1. Lu₂Te₄O₁₁ (C2/c): r²SCAN n(Te 5p) per atom summed over filled states 1.9, tellurium 5p band centre (filled states only, valence band top at zero) -4.38 eV, n(O 2p) per atom summed over filled states 5.0, oxygen 2p band centre (filled states only, valence band top at zero) -2.76 eV
2. Hf₂BSb (P6₃/mmc): r²SCAN calculated E_gap 0.00 eV